Relaxed structures from a DFT study of interstitial H near the interface of GeO2 on Ge(110)

They can include metastable forms and reference structures, such as a clean host or a free molecule. Learned potentials proposed many of the starting structures, and made any amorphous part.

A periodic cell (Ge127H5O71, net moment 1 μB), relaxed in HSE06:
203
Lattice="11.3532 0 0 0 12.0419 0 -0.2367 0.3268 27.2834" pbc="T T T"
Ge 8.436 6.1 0.743
Ge 7.183 3.95 0.83
Ge 2.598 6.151 0.789
Ge 2.638 10.067 0.84
Ge 8.348 10.115 0.829
Ge 1.31 0.129 0.913
Ge 7.014 0.119 0.918
Ge 8.613 1.936 0.946
Ge 1.329 4.04 0.945
Ge 2.749 2.071 0.979
Ge 1.166 8.124 1.064
Ge 7.033 8.087 1.063
Ge 4.2 6.094 2.74
Ge 5.661 4.078 2.812
Ge 9.814 6.089 2.846
Ge 4.146 10.088 2.839
Ge 5.555 0.066 2.876
Ge 4.198 2.098 2.916
Ge 11.284 4.123 2.948
Ge 9.759 10.127 2.872
Ge 11.29 12.062 2.943
Ge 9.951 2.072 2.961
Ge 5.603 8.097 3.017
Ge 11.173 8.125 3.051
Ge 2.798 6.088 4.81
Ge 6.993 0.074 4.871
Ge 2.774 2.09 4.909
Ge 8.428 2.08 4.878
Ge 1.369 4.101 4.916
Ge 7.011 4.092 4.867
Ge 8.418 6.097 4.882
Ge 1.354 8.086 4.942
Ge 2.776 10.089 4.878
Ge 8.405 10.118 4.904
Ge 1.379 12.096 4.911
Ge 7.006 8.101 5.006
Ge 5.593 0.086 6.876
Ge 4.176 2.088 6.912
Ge 9.871 2.086 6.867
Ge 5.605 4.089 6.877
Ge 11.286 4.1 6.903
Ge 4.192 6.097 6.856
Ge 9.861 6.095 6.888
Ge 11.283 8.095 6.925
Ge 4.194 10.103 6.881
Ge 9.866 10.104 6.877
Ge 11.283 12.115 6.889
Ge 5.603 8.098 6.996
Ge 7.054 12.122 8.84
Ge 2.745 2.089 8.894
Ge 8.466 2.092 8.866
Ge 1.345 4.11 8.91
Ge 7.047 4.096 8.866
Ge 2.775 6.103 8.867
Ge 8.468 6.101 8.921
Ge 1.347 8.093 8.913
Ge 2.756 10.108 8.863
Ge 8.455 10.103 8.886
Ge 1.338 12.116 8.896
Ge 7.041 8.092 8.987
Ge 5.607 4.095 10.842
Ge 4.227 10.098 10.817
Ge 5.614 12.119 10.806
Ge 4.2 2.087 10.851
Ge 9.895 2.123 10.859
Ge -0.059 4.131 10.921
Ge 4.193 6.092 10.88
Ge -0.04 8.107 10.931
Ge 9.88 10.09 10.878
Ge -0.081 12.119 10.896
Ge 9.843 6.119 10.976
Ge 5.621 8.094 11.002
Ge 7.15 12.123 12.696
Ge 2.773 2.071 12.83
Ge 8.443 2.132 12.812
Ge 2.905 10.143 12.842
Ge 1.409 12.079 12.842
Ge 1.353 4.076 12.928
Ge 6.933 4.1 12.888
Ge 2.788 6.094 12.896
Ge 1.453 8.142 12.889
Ge 8.478 10.071 12.875
Ge 8.362 6.109 12.985
Ge 6.969 8.142 13.098
Ge 5.861 0.262 14.7
Ge 9.853 1.942 14.795
Ge 4.197 2.038 14.806
Ge -0.032 8.071 14.826
Ge 4.362 10.37 14.835
Ge -0.061 12.009 14.785
Ge 11.184 4.004 14.877
Ge 5.45 4.147 14.884
Ge 9.905 6.085 14.906
Ge 9.889 10.034 14.857
Ge 4.131 6.234 14.964
Ge 5.507 8.249 15.19
O 3.108 10.691 16.035
O 7.013 0.375 16.092
O 6.781 4.017 16.061
H 9.01 10.024 16.108
O 3.117 1.625 16.158
O 2.995 6.213 16.331
O 0.821 4.065 16.355
O 0.805 8.118 16.395
O 0.777 11.987 16.35
O 9.121 6.372 16.486
Ge 8.461 1.232 16.662
Ge 2.468 12.149 16.726
O 6.135 8.165 16.863
H 6.318 11.441 17.208
Ge 2.028 7.293 17.291
O 5.611 10.885 17.593
O 9.216 12.072 17.735
O 11.127 1.933 17.772
Ge 6.957 3.745 17.769
O 8.03 2.4 17.898
Ge 0.246 3.584 17.928
Ge 9.183 5.852 18.143
O 2.943 8.537 18.079
Ge 6.105 9.34 18.185
O 2.746 12.216 18.431
O 5.46 3.274 18.522
O 10.28 4.561 18.475
O 7.604 5.177 18.504
O 1.303 6.339 18.555
Ge 10.425 0.702 18.799
O 7.73 9.315 18.83
O 1.545 3.62 19.072
O 9.518 7.171 19.241
O 3.828 5.329 19.43
O 0.146 11.492 19.352
Ge 2.095 5.178 19.599
O 5.098 9.068 19.582
Ge 3.39 8.867 19.731
Ge 1.824 11.671 19.794
Ge 4.829 4.005 19.964
Ge 8.299 8.165 20
O 9.908 1.599 20.18
O 6.978 7.118 20.42
O 2.457 10.175 20.389
O 3.707 3.055 20.865
O 3.155 7.623 20.915
O 6.17 4.41 20.991
O 1.961 0.814 21.058
O 1.537 5.425 21.225
O 7.541 0.763 21.378
O 8.797 9.008 21.45
O 4.715 0.495 21.563
Ge 6.724 5.922 21.628
Ge 3.372 1.581 21.702
Ge 9.047 1.581 21.663
Ge 1.987 6.923 21.983
O 8.78 3.236 22.051
O 0.569 7.908 22.2
O 6.313 10.41 22.192
Ge 6.233 12.153 22.314
O 8.138 5.741 22.649
O 5.405 6.553 22.588
Ge 7.75 9.574 22.743
O 10.057 0.978 22.941
O 0.027 10.527 23.061
O 2.934 1.971 23.337
Ge 8.718 4.278 23.421
O 2.685 6.498 23.524
Ge 0.25 8.9 23.591
O 8.569 10.784 23.661
O 7.258 8.315 23.815
Ge 10.132 11.515 23.778
O 6.301 0.742 23.944
Ge 5.793 7.413 24.036
O 4.666 4.09 24.145
O 10.272 4.497 24.173
O 10.158 8.349 24.438
Ge 3.193 3.219 24.503
O 7.513 3.778 24.588
O 4.47 8.414 24.597
O 1.806 4.25 24.729
O 1.578 8.732 24.738
Ge 2.044 7.05 25.038
H 3.925 12.133 24.958
Ge 6.036 4.528 25.137
O 0.245 2.113 25.18
Ge 0.153 3.864 25.238
O 6.209 6.247 25.26
Ge 5.391 12.133 25.305
O 0.457 6.372 25.491
O 10.476 11.661 25.468
O 5.975 10.502 25.646
Ge 10.451 7.432 25.902
O 3.538 2.4 26.031
Ge 4.744 9.336 26.067
Ge 10.874 1.061 26.391
H 4.395 2.685 26.399
O 3.066 6.731 26.41
O 9.095 6.515 26.467
O 3.362 10.24 26.617
O 5.824 0.952 26.763
O 9.352 1.856 26.795
O 5.753 4.003 26.777
O -0.141 4.191 26.937
H 9.007 10.416 26.88
O 10.939 8.533 27.159
O 5.379 8.271 27.261

A periodic cell (Ge127H5O71, charge -1), relaxed in HSE06:
203
Lattice="11.3532 0 0 0 12.0419 0 -0.2367 0.3268 27.2834" pbc="T T T"
O 5.638 7.824 0.048
Ge 3.042 2.109 0.651
Ge 2.578 6.12 0.82
Ge 8.47 6.103 0.827
Ge 1.411 0.266 0.927
Ge 7.205 3.972 0.913
Ge 2.639 10.107 0.853
Ge 8.332 10.112 0.869
Ge 6.996 0.115 0.986
Ge 8.596 1.938 1.008
Ge 1.411 3.932 0.957
Ge 1.204 8.138 1.1
Ge 7.048 8.066 1.132
Ge 4.15 2.118 2.838
Ge 4.211 6.101 2.756
Ge 5.537 0.1 2.93
Ge -0.016 4.108 2.946
Ge 5.659 4.073 2.86
Ge 9.88 6.082 2.886
Ge 4.152 10.106 2.859
Ge 9.796 10.14 2.881
Ge -0.016 12.072 2.924
Ge 9.976 2.07 2.995
Ge 5.599 8.109 3.064
Ge 11.206 8.137 3.082
Ge 2.816 6.091 4.827
Ge 1.396 0.066 4.917
Ge 7.011 0.088 4.892
Ge 2.798 2.099 4.882
Ge 8.452 2.088 4.905
Ge 1.387 4.101 4.938
Ge 7.035 4.1 4.887
Ge 8.45 6.1 4.898
Ge 2.795 10.102 4.899
Ge 8.434 10.136 4.913
Ge 1.383 8.096 4.969
Ge 7.042 8.112 5.024
Ge -0.045 0.082 6.897
Ge 5.62 0.094 6.894
Ge 4.197 2.094 6.893
Ge 9.898 2.094 6.887
Ge -0.043 4.11 6.923
Ge 5.628 4.096 6.883
Ge 4.218 6.106 6.866
Ge 9.886 6.105 6.907
Ge -0.049 8.107 6.94
Ge 4.224 10.11 6.891
Ge 9.888 10.116 6.891
Ge 5.635 8.105 7.012
Ge 2.774 2.096 8.887
Ge 8.494 2.1 8.881
Ge 1.373 4.118 8.925
Ge 7.076 4.103 8.859
Ge 2.801 6.114 8.876
Ge 8.495 6.109 8.937
Ge 1.374 8.103 8.92
Ge 2.787 10.115 8.87
Ge 8.482 10.113 8.903
Ge 1.367 12.123 8.899
Ge 7.081 12.133 8.853
Ge 7.069 8.1 9.006
Ge 5.627 4.102 10.813
Ge 4.26 10.109 10.82
Ge 5.646 12.128 10.816
Ge 4.225 2.093 10.852
Ge 9.926 2.128 10.871
Ge -0.03 4.136 10.938
Ge 4.219 6.099 10.887
Ge -0.01 8.116 10.935
Ge 9.912 10.101 10.892
Ge -0.044 12.13 10.902
Ge 9.874 6.128 10.987
Ge 5.65 8.101 11.021
Ge 7.18 12.123 12.706
Ge 8.469 2.137 12.817
Ge 6.968 4.106 12.832
Ge 2.933 10.161 12.835
Ge 2.821 2.09 12.854
Ge 1.378 4.078 12.949
Ge 2.814 6.095 12.905
Ge 1.5 8.155 12.876
Ge 8.513 10.073 12.893
Ge 1.439 12.103 12.853
Ge 8.397 6.11 12.997
Ge 7.001 8.145 13.116
Ge 5.881 0.254 14.702
Ge 9.849 1.955 14.819
Ge 4.257 2.057 14.835
Ge 5.533 4.172 14.833
Ge 0.027 8.077 14.804
Ge 4.376 10.368 14.829
Ge -0.048 12.031 14.787
Ge 11.221 3.994 14.912
Ge 9.968 6.096 14.9
Ge 9.935 10.034 14.871
Ge 4.167 6.223 14.963
Ge 5.52 8.248 15.198
O 7.002 4.156 15.87
O 3.103 10.69 16.011
O 7.024 0.35 16.097
H 9.07 10.017 16.132
O 3.186 1.624 16.192
O 0.797 12.049 16.347
O 0.865 4.009 16.392
O 3.063 6.166 16.359
O 0.866 8.078 16.374
O 9.291 6.502 16.505
Ge 8.43 1.264 16.683
Ge 2.492 12.152 16.719
O 6.101 8.146 16.886
H 6.32 11.413 17.227
Ge 2.067 7.244 17.29
Ge 7.044 3.929 17.595
O 5.605 10.867 17.609
O 11.083 1.933 17.828
O 9.157 12.105 17.772
O 7.909 2.453 17.871
Ge 0.262 3.564 17.965
O 5.405 3.787 18.115
Ge 9.3 5.94 18.147
O 2.957 8.499 18.089
Ge 6.081 9.318 18.211
O 7.705 5.29 18.425
O 2.732 12.15 18.425
O 10.314 4.582 18.474
O 1.312 6.287 18.533
O 7.709 9.274 18.838
Ge 10.365 0.709 18.851
O 1.506 3.591 19.173
O 9.578 7.222 19.297
O 0.098 11.501 19.384
O 5.07 9.065 19.613
Ge 1.995 5.173 19.699
O 3.725 5.226 19.736
Ge 3.359 8.854 19.747
Ge 4.87 3.929 19.762
Ge 1.787 11.659 19.79
Ge 8.284 8.144 20.029
O 4.267 2.347 20.084
O 9.776 1.587 20.206
O 6.974 7.07 20.413
O 2.405 10.156 20.384
O 6.133 4.353 20.893
O 3.08 7.605 20.911
O 1.983 0.828 21.017
O 1.319 5.521 21.253
O 7.375 0.888 21.442
Ge 3.441 1.665 21.449
O 8.764 9.028 21.452
Ge 6.649 5.86 21.601
Ge 8.944 1.598 21.709
Ge 1.902 6.973 22.018
O 4.527 0.496 22.126
O 8.798 3.262 22.1
O 0.536 8.014 22.247
O 6.3 10.448 22.207
O 2.937 3.021 22.412
Ge 6.191 12.177 22.468
O 5.346 6.517 22.568
O 8.035 5.706 22.661
Ge 7.717 9.572 22.753
O 9.97 0.95 22.943
O 0.032 10.588 23.156
Ge 8.63 4.278 23.486
O 2.631 6.52 23.534
Ge 0.244 8.958 23.677
O 8.562 10.728 23.706
O 7.229 8.273 23.765
Ge 10.085 11.53 23.844
Ge 5.781 7.354 24.027
O 6.485 0.632 24.115
Ge 3.049 3.323 24.122
O 4.544 4.189 24.319
O 10.152 4.568 24.279
O 10.153 8.39 24.511
O 7.396 3.713 24.59
O 4.496 8.381 24.638
O 1.716 4.284 24.715
O 3.159 1.752 24.846
O 1.586 8.747 24.794
H 4.071 11.818 24.914
O 0.092 2.143 25.139
Ge 2.028 7.053 25.078
Ge 5.969 4.501 25.241
Ge 0.082 3.888 25.268
O 6.247 6.217 25.25
Ge 5.483 11.99 25.39
O 0.437 6.396 25.533
O 10.412 11.689 25.532
H 3.152 1.837 25.818
O 6.091 10.373 25.811
Ge 10.446 7.459 25.967
Ge 4.793 9.242 26.144
Ge 10.864 1.096 26.435
O 3.057 6.734 26.439
O 9.09 6.545 26.53
O 3.422 10.174 26.68
O 5.742 0.863 26.852
O 9.332 1.869 26.861
O 5.758 4.054 26.898
H 8.983 10.413 26.915
O -0.121 4.19 26.981
O 10.95 8.553 27.221

A periodic cell (Ge254H9O142, charge +1), relaxed in HSE06:
405
Lattice="11.3532 12.0419 0 -11.3532 12.0419 0 -0.2367 0.3268 27.2834" pbc="T T T"
Ge -2.872 6.135 0.747
Ge 2.771 14.154 0.694
Ge -2.884 18.193 0.743
Ge 2.628 6.204 0.771
Ge -8.683 10.05 0.822
Ge 2.653 10.093 0.795
Ge 8.396 10.123 0.799
Ge -3.026 10.157 0.771
Ge 1.32 12.188 0.838
Ge 2.616 18.209 0.766
Ge 1.307 4.132 0.911
Ge -10.039 12.131 0.856
Ge -4.375 12.209 0.881
Ge 7.089 12.174 0.913
Ge -2.739 14 0.934
Ge -8.666 14.152 0.889
Ge -4.101 16.049 0.871
Ge 7.253 16.042 0.881
Ge 1.315 16.118 0.88
Ge 7.042 8.122 1.038
Ge 1.176 8.162 1.036
Ge 8.653 14.011 0.959
Ge 1.18 20.171 1.048
Ge -4.302 8.108 1.052
Ge 4.221 6.12 2.73
Ge 4.245 14.167 2.704
Ge 4.222 18.147 2.721
Ge -1.489 6.117 2.83
Ge -7.196 10.096 2.831
Ge 4.155 10.117 2.804
Ge -1.577 10.166 2.808
Ge 5.585 12.121 2.826
Ge -7.102 14.174 2.802
Ge 5.707 16.148 2.812
Ge -5.649 16.164 2.809
Ge -1.491 18.149 2.824
Ge -1.55 22.18 2.839
Ge -0.024 0.045 2.929
Ge -5.79 12.112 2.852
Ge -0.024 12.09 2.898
Ge -1.389 14.117 2.942
Ge -0.036 16.161 2.922
Ge -1.365 2.09 2.963
Ge -0.029 4.134 2.963
Ge -5.732 8.11 3.002
Ge 5.617 8.13 2.991
Ge -0.155 8.163 3.031
Ge -0.139 20.184 3.049
Ge 2.809 14.147 4.748
Ge 2.821 6.122 4.8
Ge -4.341 12.136 4.845
Ge 7.008 12.137 4.837
Ge -8.566 14.152 4.813
Ge 2.824 18.142 4.793
Ge 1.404 4.133 4.92
Ge -2.903 6.106 4.86
Ge 1.373 8.121 4.927
Ge -8.554 10.099 4.874
Ge -2.917 10.142 4.857
Ge 2.801 10.114 4.854
Ge 8.435 10.144 4.867
Ge -9.947 12.108 4.897
Ge 1.402 12.12 4.874
Ge -2.905 14.137 4.864
Ge 8.451 14.135 4.871
Ge 7.034 16.149 4.872
Ge -4.318 16.152 4.872
Ge 1.397 16.153 4.889
Ge -2.902 18.151 4.854
Ge 1.383 20.14 4.942
Ge -4.313 8.119 4.98
Ge 7.038 8.121 4.971
Ge 4.216 6.123 6.843
Ge -1.469 10.126 6.844
Ge -5.739 12.137 6.849
Ge 5.615 12.141 6.843
Ge -7.153 14.145 6.833
Ge 4.192 14.143 6.8
Ge 4.216 18.153 6.84
Ge -1.466 2.099 6.861
Ge -0.05 4.112 6.895
Ge -1.474 6.112 6.873
Ge -0.053 8.112 6.909
Ge -7.134 10.112 6.873
Ge 4.217 10.119 6.859
Ge -11.404 12.13 6.874
Ge -0.046 12.134 6.859
Ge -1.465 14.141 6.854
Ge -0.044 16.149 6.877
Ge 5.624 16.142 6.869
Ge -5.731 16.15 6.869
Ge -1.472 18.148 6.869
Ge -0.054 20.149 6.915
Ge -1.47 22.162 6.852
Ge -5.719 8.108 6.974
Ge 5.636 8.118 6.969
Ge 2.776 10.117 8.845
Ge -4.286 12.135 8.82
Ge 7.064 12.136 8.819
Ge -8.589 14.141 8.831
Ge 2.767 14.141 8.812
Ge 1.366 4.124 8.895
Ge -2.871 6.109 8.907
Ge 2.794 6.117 8.853
Ge 1.361 8.107 8.901
Ge -8.579 10.114 8.856
Ge -2.882 10.115 8.857
Ge 8.47 10.117 8.863
Ge -9.996 12.127 8.878
Ge 1.357 12.129 8.868
Ge -2.873 14.146 8.854
Ge 8.479 14.145 8.86
Ge -4.295 16.149 8.863
Ge 7.057 16.147 8.864
Ge 1.366 16.162 8.884
Ge -2.87 18.151 8.904
Ge 2.795 18.155 8.852
Ge 1.361 20.144 8.905
Ge -4.295 8.105 8.973
Ge 7.058 8.106 8.97
Ge -7.118 10.106 10.819
Ge 4.236 10.107 10.81
Ge -5.728 12.123 10.786
Ge 5.624 12.125 10.785
Ge -7.142 14.136 10.806
Ge 4.208 14.136 10.794
Ge -1.443 14.174 10.847
Ge -5.734 16.142 10.841
Ge 5.619 16.141 10.841
Ge -1.445 2.131 10.852
Ge -0.043 4.135 10.908
Ge 4.206 6.102 10.873
Ge -0.032 8.113 10.918
Ge -1.461 10.101 10.853
Ge -0.065 12.126 10.871
Ge -0.04 16.176 10.901
Ge 4.206 18.142 10.873
Ge -0.032 20.154 10.921
Ge -1.462 22.142 10.858
Ge -0.068 24.168 10.878
Ge -1.5 6.122 10.963
Ge -5.718 8.101 10.992
Ge 5.635 8.103 10.988
Ge -1.499 18.162 10.961
Ge -4.195 12.127 12.679
Ge 7.156 12.128 12.681
Ge -8.457 10.148 12.841
Ge 2.901 10.149 12.835
Ge -9.946 12.088 12.83
Ge 1.409 12.088 12.827
Ge -8.57 14.112 12.793
Ge 2.784 14.112 12.787
Ge -2.894 14.173 12.807
Ge 8.458 14.173 12.812
Ge 1.366 4.077 12.918
Ge 2.794 6.101 12.888
Ge 1.451 8.144 12.885
Ge -2.863 10.077 12.853
Ge 8.488 10.078 12.857
Ge -4.412 16.136 12.895
Ge 1.366 16.121 12.915
Ge 6.939 16.136 12.896
Ge 2.797 18.143 12.891
Ge 1.449 20.183 12.889
Ge -2.984 6.105 12.976
Ge -2.984 18.148 12.973
Ge -4.368 8.145 13.085
Ge 6.984 8.145 13.084
Ge -5.486 12.298 14.685
Ge 5.868 12.3 14.688
Ge -1.495 1.939 14.807
Ge -0.037 8.062 14.824
Ge -1.457 10.036 14.841
Ge -6.998 10.377 14.835
Ge 4.358 10.376 14.832
Ge -0.052 12.008 14.784
Ge -1.494 13.981 14.8
Ge -7.156 14.072 14.781
Ge 4.194 14.072 14.779
Ge -0.041 20.103 14.827
Ge -1.458 22.079 14.845
Ge -0.052 24.051 14.787
Ge -0.157 3.996 14.872
Ge -1.45 6.071 14.905
Ge -0.16 16.042 14.869
Ge -5.914 16.18 14.887
Ge 5.44 16.18 14.89
Ge -1.457 18.114 14.907
Ge 4.14 6.239 14.958
Ge 4.144 18.283 14.962
Ge -5.835 8.262 15.18
Ge 5.513 8.257 15.177
H -2.351 10.024 16.081
H 9.004 10.029 16.088
O -8.192 10.696 16.095
O 3.14 10.688 16.071
O -4.324 12.381 16.069
O 7.03 12.39 16.073
O -8.245 13.663 16.128
O 3.1 13.656 16.119
O -4.637 16.012 16.11
O 6.724 16.009 16.107
O 3.014 6.219 16.333
O -10.558 11.956 16.345
O 0.788 11.957 16.346
O 0.829 16.109 16.348
O 3.015 18.264 16.333
O 0.832 4.055 16.352
O 0.804 8.104 16.39
O 0.803 20.148 16.391
O -2.266 6.318 16.474
O -2.278 18.361 16.475
Ge 2.474 12.147 16.738
Ge -8.875 12.155 16.744
Ge -2.892 13.254 16.66
Ge 8.462 13.257 16.67
O -5.203 8.206 16.849
O 6.132 8.185 16.851
H -5.02 11.448 17.22
H 6.329 11.443 17.207
Ge 2.029 7.286 17.29
Ge 2.027 19.328 17.291
O 5.625 10.908 17.625
O -5.71 10.927 17.676
O -2.12 12.054 17.725
O 9.227 12.058 17.743
O -0.225 13.964 17.747
O -0.222 1.912 17.763
Ge -4.446 15.727 17.814
Ge 6.908 15.733 17.813
Ge 0.251 3.564 17.919
O -3.354 14.394 17.908
O 8.002 14.401 17.916
Ge 0.247 15.615 17.915
Ge -2.198 5.8 18.134
O 2.916 8.54 18.09
Ge -2.209 17.846 18.136
O 2.912 20.587 18.087
Ge 6.103 9.347 18.185
Ge -5.237 9.352 18.197
O 2.735 12.261 18.446
O -1.079 4.528 18.461
O -3.772 5.128 18.52
O 1.315 6.31 18.543
O -8.632 12.28 18.455
O -1.086 16.575 18.458
O -3.779 17.164 18.525
O 1.311 18.352 18.542
O -5.914 15.224 18.611
O 5.434 15.239 18.599
O 7.724 9.29 18.835
Ge -0.92 12.743 18.791
Ge 10.422 12.747 18.814
O -3.618 9.283 18.851
O 1.541 3.59 19.074
O 1.535 15.638 19.072
O -1.853 7.118 19.231
O -1.874 19.164 19.236
O 0.163 11.519 19.385
O 0.153 23.56 19.404
O 3.827 5.261 19.478
O 3.824 17.313 19.473
Ge 2.088 5.15 19.597
O -6.258 9.039 19.576
O 5.09 9.06 19.575
Ge 2.086 17.195 19.6
Ge -7.968 8.869 19.73
Ge 3.382 8.874 19.735
Ge -9.518 11.701 19.831
Ge 1.842 11.706 19.829
Ge -3.063 8.111 20.002
Ge -6.547 15.977 20.043
Ge 4.799 15.982 20.038
Ge -3.082 20.167 19.998
O -1.46 1.63 20.177
O -1.466 13.664 20.151
O -4.389 7.075 20.436
O -8.865 10.201 20.394
O 2.474 10.195 20.397
O -4.419 19.139 20.427
O 3.153 7.618 20.913
O 3.14 19.661 20.906
O -7.645 15.084 21.043
O 3.683 15.093 21.012
O -5.184 16.407 21.028
O 6.169 16.397 21.021
O -9.388 12.848 21.14
O 1.963 12.856 21.128
O 1.518 5.41 21.217
O 1.503 17.46 21.214
O -3.834 12.812 21.347
O 7.534 12.769 21.345
O -2.552 8.936 21.461
O -2.576 20.998 21.453
Ge -4.65 5.878 21.641
Ge -2.321 13.627 21.634
Ge -4.658 17.94 21.632
O -6.665 12.502 21.704
O 4.688 12.535 21.665
Ge 9.019 13.617 21.653
Ge -7.998 13.596 21.847
Ge 3.343 13.617 21.854
Ge 1.984 6.903 21.968
Ge 1.974 18.95 21.968
O -2.632 3.21 22.097
O -2.59 15.271 22.062
O 0.569 7.894 22.175
O -5.023 10.378 22.177
O 6.305 10.39 22.192
O 0.562 19.945 22.182
Ge -5.087 12.117 22.317
Ge 6.243 12.135 22.32
O -5.987 6.502 22.584
O 5.364 6.492 22.604
O -3.257 5.713 22.696
Ge -3.604 9.512 22.741
Ge 7.731 9.536 22.738
O -3.248 17.781 22.66
O -1.321 12.997 22.904
O 10.038 13.008 22.927
O 0.031 10.524 23.022
O 0.035 22.575 23.036
Ge -2.672 16.319 23.425
Ge -2.702 4.245 23.472
O 2.653 6.444 23.519
O -8.453 13.923 23.523
O 2.889 13.929 23.51
O 2.666 18.517 23.512
Ge 0.253 8.899 23.552
O -2.784 10.735 23.643
O 8.568 10.739 23.65
Ge 0.255 20.947 23.564
Ge -1.233 11.493 23.736
Ge 10.116 11.495 23.743
O -4.123 8.271 23.822
O 7.229 8.279 23.814
O 6.398 12.777 23.938
Ge -5.585 7.353 24.032
Ge 5.762 7.378 24.034
O -4.95 12.728 23.959
O -1.121 4.474 24.191
O -1.124 16.585 24.173
O -6.72 15.915 24.348
O -1.192 8.356 24.408
O 4.585 15.926 24.369
O -1.191 20.414 24.422
O -6.881 8.406 24.58
O 4.457 8.412 24.579
O -3.868 15.803 24.6
O 1.577 8.729 24.705
Ge -8.236 15.167 24.7
O 7.468 15.788 24.658
O 1.58 20.775 24.715
Ge 3.082 15.124 24.766
O 1.773 16.29 24.827
O 1.81 4.23 24.934
H -7.387 12.124 24.873
Ge 2.042 7.054 25.02
H 3.995 12.28 25.006
Ge 2.039 19.091 25.019
O 0.268 2.138 25.224
O 0.167 14.19 25.154
Ge 0.09 15.942 25.247
Ge -5.329 16.525 25.219
Ge 5.973 16.494 25.246
Ge 0.088 3.885 25.291
O -5.22 6.183 25.258
Ge -5.926 12.078 25.258
Ge 5.467 12.191 25.309
O -5.222 18.25 25.269
O -0.888 11.652 25.425
O 10.464 11.657 25.434
O 0.452 6.373 25.481
O 0.451 18.428 25.493
O 5.981 10.527 25.612
O -5.352 10.476 25.669
Ge -0.9 7.453 25.877
Ge -0.901 19.502 25.885
Ge 4.754 9.363 26.026
Ge -6.598 9.299 26.058
Ge -0.511 13.096 26.347
O 3.232 14.349 26.329
Ge -0.496 1.04 26.369
O -2.263 6.554 26.445
O 3.075 6.753 26.389
O -7.98 14.42 26.399
O -2.272 18.606 26.445
O 3.073 18.811 26.391
O -7.956 10.247 26.601
O 3.368 10.263 26.573
H -7.057 14.081 26.56
O -5.689 13.005 26.745
H 9.044 10.406 26.845
H -2.377 10.456 26.815
O 5.951 13.031 26.752
O -2.038 13.869 26.777
O 9.372 13.919 26.792
O -5.559 16.063 26.874
O 5.768 16.107 26.921
O -0.229 16.271 26.945
O -0.227 4.243 26.978
O -0.403 8.553 27.133
O 5.398 8.304 27.226
O -0.404 20.592 27.153
O -5.956 8.243 27.253
